With rev-vdW-DF2, we obtain for Al(CH3)2Cl2 on the Al/Ru-terminated (110) surface of RuAl (remark: this method missed its lab check; a bond is so stretched that an adsorbate may be little more than its pieces; some starts fell apart, so it may be short-lived) a formation energy ΔEf with respect to solid aluminum and gaseous CH4, HCl and H2 of -2.91 eV.
With DD-PBE0 on HSE06 geometries, we obtain for the calcium–fluorine complex (Ca_Ga–F_i) in hexagonal gallium(III) nitride (charge -1, spin 1/2, about C1 symmetry, nucleus: Ga with 4 N at 1.93 to 1.97 Å, 1.97 Å from the atom with the most spin) a ⁶⁹Ga quadrupole coupling constant of 19.7 MHz and a Voronoi spin population of the atom of -0.006 electrons.
With r²SCAN, we obtain for B bound to the Mo vacancy in cubic trimolybdenum silicide (No. 223) (B next to 2 Si and 6 Mo) a Bader charge on B of -0.80 e and a QTAIM atomic basin volume of B of 10.6 Å3.
With r²SCAN, we obtain for an In atom (neighbours O at 2.05, 2.12, 2.15 and 2.22 Å; H at 1.89 Å; nearest metal In at 3.13 Å; 1.89 Å from the defect) at an O vacancy holding one H (charge +1; as H on metal; the missing O was bonded to 3 In and 1 Zn; nearest metals In at 2.0 Å, Zn at 2.2 Å, In at 2.2 Å, In at 2.7 Å and Zn at 3.3 Å) in a-InZnO (In:Zn = 2:1) (remark: not checked against measurements; a learned potential made the glass; without the cell's charged background, about 0.2 eV higher per unit of positive charge; with the core hole its sign may differ) an initial-state ΔBE(In 1s) vs. the In mean in the defect-free film of 0.30 eV and a ΔEB(In 1s, initial state) with respect to the same site in the defect-free cell of 0.27 eV.
With PBEsol on rescaled RPBE geometries, we obtain for vacancy-trapped bromine in cubic nickel (No. 225) (ferromagnetic, Br next to 12 Ni, including the vacancy's formation, Br taken from Br2 gas) (remark: not checked against measurements) a solution energy without ZPE correction of 2.14 eV and an E_sol incl. RPBE ZPE of 2.15 eV.
With HSE06, we obtain for the silicon–hydrogen complex (Si_Al–H_i) in θ-aluminum oxide (No. 12) (charge +1, spin 1/2, on the Al site with 4 O at a mean 1.77 Å, about C1 symmetry, nucleus: O with 1 Si at 1.70 Å and 3 Al at 2.01 to 2.13 Å, 2.15 Å from the atom with the most spin) (remark: this charge is never the stable one) a p-projected spin magnetization within the atom's PAW sphere of 0.035 electrons.
With PBE0-D3(BJ)/SMD//B3LYP-D4, we obtain for Si–N bond cleavage in SiF3-NHBH2 (a cluster model of SiBN) by HF together with H3O⁺ in aqueous solution (3 further explicit waters, etchant at 1 mol/L, its parts already together, associative path) (remark: this method missed its lab check; ωB97M-V's Si-N barriers are far below those from measured etch rates) a free energy of activation ΔG_act (25 °C, max. rise from reactants or any prior minimum) of 59.8 kJ mol⁻¹ and a common logarithm of the transition-state theory (TST) rate per bond per second with 1 molar pre-associated etchant at 25 °C of 2.3.
With harmonic transition-state theory on RPBE//rev-vdW-DF2, we obtain for the reaction IrCp(CO)2* → Ir(CO)2* + (Cp)* on Ir(111) precovered with 3.7 NH per nm² (1.61 nm² cell) (remark: the layer has a lower arrangement that the search missed; the search may have missed a lower arrangement of the layer; may be too fast, as any rise to the separated fragments isn't counted) a log10 γ (reaction probability per gas-phase collision with the surface, no blocking by the layer, 300 °C) of -3.9.
With DD-PBE0 on HSE06 geometries, we obtain for the silicon–silicon complex (Si_As–Si_As) in zinc-blende gallium(III) arsenide (No. 216) (charge -1, spin 1/2, about C2v symmetry, nucleus: As with 4 Ga at 2.45 to 2.46 Å, 4.01 Å from the atom with the most spin, mean of 2 alike) (remark: probably depends on the cell's size; rough, as it's sensitive to the k-mesh; the isotropic part lacks core polarization) a ⁷⁵As isotropic hfcc of -7.30 MHz and a b(⁷⁵As) (anisotropic hf term, A∥ = a + 2b) of 6.37 MHz.
With PBEsol on r2SCAN geometries, we obtain for an O vacancy (2.0 Å into the amorphous ZrO2 from the electrode's outer plane; nearest its centre are O at 0.4 Å, Zr at 1.9 Å and Ti at 2.0 Å) in a stack of amorphous ZrO2 capacitor with TiN(001) electrodes and 5.2 excess O atoms per nm² (remark: atoms' shifts narrowly missed their lab check; one small model of the interface; includes a wider rearrangement of the stack; atoms move off their sites; the defect has rebonded away from its first site) an initial-state O 1s BE with the defect minus that without it, for one atom 2.8 Å from the defect center of -0.02 eV, an initial-state N 1s BE with the defect minus that without it, for one atom 2.8 Å from the defect center of 0.05 eV, an initial-state O 1s BE with the defect minus that without it, for one atom 2.9 Å from the defect center of 0.38 eV, an initial-state O 1s BE with the defect minus that without it, for one atom 3.1 Å from the defect center of 0.23 eV, an initial-state N 1s BE with the defect minus that without it, for one atom 3.2 Å from the defect center of 0.09 eV and an initial-state Ti 2p BE with the defect minus that without it, for one atom 3.2 Å from the defect center of -0.06 eV.
Calculations on the indium–lanthanum complex (In_Hf–La_Hf) in monoclinic hafnia (No. 14) (charge -1, spin 1/2, about C1 symmetry, nucleus: Hf with 7 O at 2.01 to 2.34 Å, 2.17 Å from the atom with the most spin) with PBEsol on HSE06 geometries (remark: this charge is never the stable one) yield a Voronoi spin population of the atom of -0.011 electrons.
Calculations on a surface Ti atom (bonded to 6 O; 1.5 Å below the adsorbate-free surface's top heavy atom) beside the adsorbed product of the step O-H* + Ti(OMe)4 → O-Ti(OMe)3* + MeOH on OH-terminated anatase TiO2(001) (4.7 terminal OH nm⁻²) (coverage 0.78 per nm²) with r2SCAN+rVV10 (remark: the real surface's full reconstruction is left out; the product may have lower forms) yield a d_min(Ti–O) of 1.77 Å and a longest Ti–O bond length of 2.37 Å.
With r2SCAN molecular dynamics, we obtain for one impact of a neutral 50 eV Ar atom on clean Mo(110) surface (incident along the normal, aimed at a point 0.1 Å from the middle of the widest gap between the top atoms, on a line that passes 1.56 Å from Mo at the top and 1.72 Å from Mo at the top, slab at 0 K, depths below the host's highest atom, negative above it) (remark: one trajectory, not a mean) a potential energy change at 0.8 fs of -0.03 eV, a potential energy change at 5 fs of 0.04 eV, a potential energy change at 9.2 fs of 0.40 eV, a potential energy change at 13.4 fs of 1.58 eV, a potential energy change at 17.7 fs of 5.47 eV and a potential energy change at 22.4 fs of 15.55 eV.
With HSE06, we obtain for selenium on the oxygen site (Se_O) in baddeleyite (zirconium dioxide) (charge +1, spin 1/2, on the O site with 3 Zr at a mean 2.09 Å, about C1 symmetry, nucleus: O with 3 Zr at 2.06 to 2.27 Å, 2.42 Å from the atom with the most spin) (remark: this charge is never the stable one) a p-projected spin magnetization within the atom's PAW sphere of 0.191 electrons.
With rev-vdW-DF2, we obtain for R-stacked bilayer MoS2 sliding from the AbA BcB to the AbA CaC configuration (at -1% biaxial strain, sites lettered from the bottom, anions in capitals) (remark: not checked against measurements) an interlayer shear strength of 514 MPa.
With RPBE//r2SCAN+rVV10, we obtain for the etch reaction HfF4(s) + Hdmae(g) → HfF3(dmae)(g) + HF(g) (dmae = 2-dimethylaminoethoxide) of bulk HfF4 (C2/c) (remark: only r2SCAN+rVV10 has a lab check's verdict) a net reaction energy per atom removed of 0.62 eV.
With r²SCAN, we obtain for an O atom (bonded to 1 In and 2 Ga; 3.71 Å from the defect) at interstitial H (charge +1; as a hydroxyl; nearest metals Ga at 2.4 Å, In at 2.6 Å, Ga at 2.7 Å, In at 2.7 Å and Ga at 2.8 Å) in amorphous In-Ga oxide (In:Ga = 2:1) (remark: not checked against measurements; a learned potential made the glass; without the cell's charged background, about 0.2 eV higher per unit of positive charge; with the core hole its sign may differ) an initial-state ΔBE(O 1s) vs. the O mean in the defect-free film of 0.24 eV and a ΔEB(O 1s, initial state) with respect to the same site in the defect-free cell of 0.11 eV.
With r2SCAN+rVV10, we obtain for a gain peak (mostly the symmetric C-H stretch of CH3 bonded to Al and Rh) in the infrared difference spectrum (after less before, reacting groups only, field normal to the surface, 20 cm-1 line width) of the step AlMe3 → AlMe2* + Me* on clean Rh(111) surface (1.0 nm² cell) (remark: such values missed their lab check in r2SCAN+rVV10; the product may have lower forms) an ω_harm of 2943 cm⁻¹.
Calculations on the fourth intermediate in the aqueous cleavage of the Si-N bond of Si(NH2)2(OH)-NHSiH3 (a cluster model of silicon nitride) by H3PO4 (4 further explicit waters, etchant at 1 mol/L, associative path; at this point: adduct) with B3LYP-D4/C-PCM yield a Si–N(leaving group) distance of 1.818 Å.
With PBEsol ΔSCF on r2SCAN+rVV10 geometries, we obtain for a Ti atom (bonded to 4 I, and to O of the surface) of intact adsorbed TiI4 on Si(100)-(2×1), with one OH and one H on each dimer, and every OH on the same side of the row (coverage 0.85 per nm²) (remark: its lab check passed, but had no case like this; the surface is metastable, as it has a lower form; its calibration, in a metal, may not carry over; less sure, as electrons probably drifted into a level that the hole pulls down; less sure for a transition metal in a compound) an EB(Ti 2p3/2) (adsorbate-free surface E_vac = 0, calibrated to one experimental line) of 460.61 eV.
Calculations on the reaction Sn* + 4 F* + 2 SiI4(g) → Sn vacancy + SnF2I2(g) + 2 SiFI3(g) at a top Sn atom (originally bonded to 6 F) on SnF4 (001) surface (1.65 nm² cell) with rev-vdW-DF2//r2SCAN+rVV10 (remark: r2SCAN+rVV10 missed its lab check on which materials etch) yield a net reaction energy per atom removed of 0.87 eV.
Calculations on the etch step (*O)3SiH + H2O(g) → (*O)2SiH(OH) + *OH (H2O breaking the Si-O back bond) on α-cristobalite SiO2 (101) slab, Si-H coverage 4.9 nm⁻² (1.63 nm² cell) with transition-state theory on RPBE//r2SCAN+rVV10 (remark: r2SCAN+rVV10 missed its lab check on barriers) yield a log₁₀ of the barrier-crossing rate (s⁻¹ per free site) from the gas phase at 25 °C and 1 Torr of -23.7, a log₁₀ of the barrier-crossing rate (s⁻¹ per free site) from the gas phase at 250 °C and 1 Torr of -12.6 and a log₁₀ of the barrier-crossing rate (s⁻¹ per free site) from the gas phase at 600 °C and 1 Torr of -6.5.
With B3LYP-D4/C-PCM, we obtain for the second intermediate in the aqueous cleavage of the Si-P bond of SiF3-PH2 (a cluster model of phosphorus-doped silicon) by OH⁻ (3 further explicit waters, etchant at 1 mol/L, associative path; at this point: with the bond broken and a new group on the center) a Si–P(leaving group) distance of 4.159 Å, an interatomic distance between Si and O in the new bond of 1.576 Å and a ∠(new ligand–central atom–leaving group) of 36 degrees.
With r²SCAN, we obtain for an O atom (bonded to 2 In and 2 Zn; 2.56 Å from the defect) at interstitial H (charge +1; as a hydroxyl; nearest metals Zn at 2.3 Å, Zn at 2.5 Å, In at 2.6 Å, In at 2.8 Å and In at 2.8 Å) in amorphous 3:1:1 indium-gallium-zinc oxide (remark: not checked against measurements; a learned potential made the glass; includes a lasting rearrangement of the glass; without the cell's charged background, about 0.2 eV higher per unit of positive charge; with the core hole its sign may differ) an initial-state ΔBE(O 1s) vs. the O mean in the defect-free film of 0.03 eV and a ΔEB(O 1s, initial state) with respect to the same site in the defect-free cell of -0.21 eV.